Computed values

DFT-PBEsol gives the band of the Si-O stretch of O bonded to Ir and Si (one mode per cell) at the reacting site after the step O-H* + Ir(MeCp)(chd) → O-Ir(chd)* + MeCpH (chd = 1,3-cyclohexadiene) on hydroxylated α-cristobalite SiO$_2$(101) (single silanols, 4.9 OH/nm²) (computational cell 1.6 nm² in area) (remark: not checked against measurements; the product may have lower forms; rough, from few k-points) an IR intensity per cell summed over both in-plane directions of 24 km/mol. DFT-PBEsol predicts that the band of the skeletal bend at Mo bonded to five F and two O (mixed with the skeletal bend at Hf bonded to F and six O; the higher in wavenumber of 2 such; one mode per cell) at the reacting site after the step O-H* + MoF6 → O-MoF5* + HF on hydroxylated m-HfO$_2$(-111) surface (OH coverage: 2.3 nm⁻² terminal, 2.3 nm⁻² bridging) (computational cell 1.3 nm² in area) (remark: not checked against measurements; other bonds also changed, which the equation doesn't show; the product may have lower forms; less sure, as it couples to atoms that were held; rough, from few k-points) has an IR intensity per cell summed over both in-plane directions of 87 km/mol.